First-principles data

Zr₂AuAl₃ intermetallic [R3̄m], neutral gold vacancy, relative to the pure elements, supercell of 48 atoms
functional: r2SCAN meta-GGA
defect formation energy: 3.04 eV